DFT results

Crystal  Space group  Case  Functional  Remark  Result
cubic Si  Fd-3m  Hf substituting for Si at the 30° Shockley partial, Burgers vector 1/6⟨112⟩, line along ⟨110⟩, glide plane (111), core structure: glide set, with its core atoms paired along the line, one defect per 15.4 Å of line  HSE06 on r²SCAN geometries  the same calculation in r2SCAN missed its lab check  binding energy to the dislocation in charge state 0 (positive = attractive) 1.09 eV
hexagonal SiC  P6_3mc  Ni substituting for Si at the Si core of an intrinsic (vacancy-type) Frank partial, 4H polytype, b = 1/4[0001], u = ⟨11-20⟩, stacking-fault plane (0001), lowest-energy core model found, linear defect density 1 per 12.3 Å  HSE06 on r²SCAN geometries  the same calculation in r2SCAN missed its lab check in Si; the clean core has a lower form, which was corrected for  binding energy to the dislocation in charge state -1 (positive = attractive) 2.35 eV; binding energy to the dislocation in charge state +1 (positive = attractive) 3.02 eV; binding energy to the dislocation in charge state 0 (positive = attractive) 2.64 eV